First-principles data

| Formula | Case | Functional | Remark | Lower limit of log10 of the uptake rate on TiN(100) over that on Si3N4 (150 °C) | Lower limit of log10 of the uptake rate on TiN(100) over that on Si3N4 (250 °C) | Lower limit of log10 of the uptake rate on TiN(100) over that on Si3N4 (350 °C) | Upper limit of log10 of the uptake rate on TiN(100) over that on Si3N4 (150 °C) | Upper limit of log10 of the uptake rate on TiN(100) over that on Si3N4 (250 °C) | Upper limit of log10 of the uptake rate on TiN(100) over that on Si3N4 (350 °C) |
|---|---|---|---|---|---|---|---|---|---|
| bare TiN(100) versus amorphous Si3N4 with 4.3 NH2 and 4.3 NH per nm² | initial uptake of tricarbonyl(trimethylenemethane)ruthenium after the inhibitor butylamine (100 Pa; a layer with a one-molecule gap in each cell wherever it stays), precursor at 10 Pa | transition-state theory on r2SCAN+rVV10 (no better than guessing on published processes) | this method missed its lab check on sticking probabilities; first steps on ideal surfaces, not a film's selectivity; one patch of a glass that a learned potential made; the limits are for a further step that takes 1 s or no time; the slab has a lower form; this approach missed its lab check on selectivity; uptake on Si3N4 is rough; uptake on TiN(100) is rough | -16.5 | -15.0 | -11.9 | -12.4 | -9.2 | -7.7 |